Calculated properties

formula  space group  case  functional  ΔE_ads of undissociated H₂ at the r²SCAN level [eV]
L12 MnPd₃ (111) surface  -  -  r²SCAN  -0.26
Al₅O₇(OH)  No. 186  (101̄0) face  r²SCAN  -0.06
ilmenite-type MgTiO₃ (101̄4) surface  -  -  r²SCAN  -0.14
FeAl₂O₄ (100) surface  No. 227  -  r²SCAN  -0.08
MgZnSeS  R3m  (11-20) surface  r²SCAN  -0.15
Ni4Ga3Si  R3  (10-11) surface  r²SCAN  -0.42
LiNbO3-type LiTaO₃ (112̄0) surface  -  -  r²SCAN  -0.17
Hf5MnZn4  P4/mmm  (001) surface  r²SCAN  -0.19
Cu₃O₂(BO₃)  No. 14  (100) face  r²SCAN  -0.08
Y₅ZrN₆ (131) surface  No. 12  -  r²SCAN  -0.11
BaCe2O4  Pnma  (001) surface  r²SCAN  -0.09
CaGeO₃ perovskite (010) surface  No. 62  -  r²SCAN  -0.16
HfTi₂N₃ (010) surface  No. 71  -  r²SCAN  -0.11
BiNi2O4  Fd-3m  (311) surface  r²SCAN  -0.15
Ni4PdPt3  P4mm  (001) surface  r²SCAN  -0.20
Ho₂Se₃ (100) surface  No. 70  -  r²SCAN  -0.17